Computed values

| Formula | Case | Functional | Remark | Result |
|---|---|---|---|---|
| porous organosilicate glass (SiCOH) with a CH3:Si ratio of 2:3 (Si27C18O45H54 model) | one NO molecule, at the limiting aperture of a single model cell, centered 2.87 Å from the closest atom of the undeformed glass, with a nearest contact of 2.82 Å from diffusant O to network H | PBE0-D3(BJ) on r2SCAN+rVV10 geometries | not checked against measurements; the glass is a bond-switching model; the search can miss sites where the gas takes an electron or reacts; a lower path may be missing; the top is approximate, as no saddle converged | Ea for permeation (highest transition state on the easiest route through the glass vs. the free gas) -0.15 eV; diffusion barrier (highest point on the lowest-barrier path through the glass, relative to the lowest-energy site) 0.02 eV |
| a-GeS2 | one Cl2 molecule, at the limiting aperture of a single model cell, centered 2.57 Å from the closest atom of the undeformed glass, with a nearest contact of 2.83 Å from diffusant Cl to network S | r2SCAN+rVV10 | not checked against measurements; a learned potential made the glass; for the intact gas, which may also react with the glass | Ea for permeation (highest transition state on the easiest route through the glass vs. the free gas) 0.59 eV; diffusion barrier (highest point on the lowest-barrier path through the glass, relative to the lowest-energy site) 1.35 eV; zero-point vibrational energy correction to the permeation barrier height 0.02 eV |
| amorphous MgAl2O4 | one He atom, at one cell's bottleneck, in a ring of 2 Al, 2 Mg and 4 O atoms, centred 1.87 Å from the nearest atom of the undisturbed glass, closest contact He to Al 2.05 Å | r2SCAN+rVV10 | not checked against measurements; a learned potential made the glass | Ea for permeation (highest transition state on the easiest route through the glass vs. the free gas) 1.23 eV; diffusion barrier (highest point on the lowest-barrier path through the glass, relative to the lowest-energy site) 1.18 eV; zero-point vibrational energy correction to the permeation barrier height 0.08 eV |
| a-Sc2O3 | one triplet O2 molecule, at the bottleneck of one simulation cell, centered 1.96 Å from the nearest atom of the unperturbed glass, shortest guest–host contact O···O 2.02 Å | PBE0-D3(BJ) on r2SCAN+rVV10 geometries | not checked against measurements; a learned potential made the glass; bonds of the glass change; the search can miss sites where the gas takes an electron or reacts; for the intact gas, which may also react with the glass; the gas is partly an ion, which semilocal DFT favours; some of the gas's spin passes to the glass; a lower path may be missing | Ea for permeation (highest transition state on the easiest route through the glass vs. the free gas) 4.72 eV; diffusion barrier (highest point on the lowest-barrier path through the glass, relative to the lowest-energy site) 2.82 eV |
| a-TiSi2O6 | one triplet O2 molecule, at one cell's bottleneck, in a ring of 3 Ti, 4 Si and 7 O atoms, centred 1.98 Å from the nearest atom of the undisturbed glass, closest contact O to O 2.39 Å | r2SCAN+rVV10 | not checked against measurements; a learned potential made the glass; the search can miss sites where the gas takes an electron or reacts | Ea for permeation (highest transition state on the easiest route through the glass vs. the free gas) 0.53 eV; diffusion barrier (highest point on the lowest-barrier path through the glass, relative to the lowest-energy site) 0.86 eV; zero-point vibrational energy correction to the permeation barrier height 0.04 eV |
| amorphous silicon nitride with excess silicon and 13 at.% incorporated H (SiN:H, simulated as Si52N56H16) | one He atom, at one cell's bottleneck, in a ring of 6 Si and 4 N atoms, centred 1.85 Å from the nearest atom of the undisturbed glass, closest contact He to N 2.12 Å | r2SCAN on r2SCAN+rVV10 geometries | not checked against measurements; the glass is a bond-switching model | Ea for permeation (highest transition state on the easiest route through the glass vs. the free gas) 1.25 eV; diffusion barrier (highest point on the lowest-barrier path through the glass, relative to the lowest-energy site) 1.22 eV |
| amorphous Na2Si2O5 | one N2 molecule, at one cell's bottleneck, in a ring of 2 Na, 3 Si and 5 O atoms, centred 1.27 Å from the nearest atom of the undisturbed glass, closest contact N to Na 2.46 Å | r2SCAN on r2SCAN+rVV10 geometries | not checked against measurements; a learned potential made the glass; bonds of the glass change; a lower path may be missing | Ea for permeation (highest transition state on the easiest route through the glass vs. the free gas) 1.74 eV; diffusion barrier (highest point on the lowest-barrier path through the glass, relative to the lowest-energy site) 1.30 eV |
| amorphous SiOₓ with x = 1.5 (modelled as Si44O66) | one N2 molecule, at one cell's bottleneck, in a ring of 6 Si and 6 O atoms, centred 1.96 Å from the nearest atom of the undisturbed glass, closest contact N to O 2.44 Å | PBE0-D3(BJ) on r2SCAN+rVV10 geometries | not checked against measurements; the glass is a bond-switching model | Ea for permeation (highest transition state on the easiest route through the glass vs. the free gas) 1.71 eV; diffusion barrier (highest point on the lowest-barrier path through the glass, relative to the lowest-energy site) 2.04 eV |
| BSG dielectric containing four boron atoms per 15 silicon atoms (represented by Si30B8O72) | one H2O molecule, at one cell's bottleneck, in a ring of 8 Si, 2 B and 10 O atoms, centred 2.21 Å from the nearest atom of the undisturbed glass, closest contact H to O 1.86 Å | rev-vdW-DF2 on r2SCAN+rVV10 geometries | not checked against measurements; the glass is a bond-switching model; a lower path may be missing | Ea for permeation (highest transition state on the easiest route through the glass vs. the free gas) 0.59 eV; diffusion barrier (highest point on the lowest-barrier path through the glass, relative to the lowest-energy site) 1.10 eV |
| a-LaAlO3 | one H2 molecule, at one cell's bottleneck, in a ring of 2 Al, 2 La and 4 O atoms, centred 1.13 Å from the nearest atom of the undisturbed glass, closest contact H to O 1.87 Å | r2SCAN on r2SCAN+rVV10 geometries | not checked against measurements; a learned potential made the glass; bonds of the glass change; for the intact gas, which may also react with the glass | Ea for permeation (highest transition state on the easiest route through the glass vs. the free gas) 1.40 eV |
| non-crystalline SiOₓ of composition x = 1.75 (Si40O70 cell) | one N2 molecule, at one cell's bottleneck, in a ring of 7 Si and 7 O atoms, centred 1.96 Å from the nearest atom of the undisturbed glass, closest contact N to O 2.54 Å | r2SCAN+rVV10 | not checked against measurements; the glass is a bond-switching model | Ea for permeation (highest transition state on the easiest route through the glass vs. the free gas) 0.98 eV; diffusion barrier (highest point on the lowest-barrier path through the glass, relative to the lowest-energy site) 1.29 eV; zero-point vibrational energy correction to the permeation barrier height 0.05 eV |